{"compound": "an As dangling bond (backed by one Al, one Ga and one In) near the interface of Al2O3 on As-terminated In0.5Ga0.5As(001)", "system": "1.0 Å into the In0.5Ga0.5As from interface 2, the lower As-terminated (001) face of In0.5Ga0.5As against Al2O3, total charge 0, reaction: As-H + NH3 → As-NH2 + H2", "method": "r2SCAN+rVV10", "remark": "one path at one site in one model; not checked against measurements", "ΔEIS relative to a lone neutral passivated DB and NH3 gas [eV]": -0.16, "transition state (TS) energy with the non-interacting neutral passivated defect and NH3 gas molecule as the reference [eV]": 2.14, "final-state energy EFS measured from the neutral passivated site and gas-phase NH3 at infinite separation [eV]": 1.21}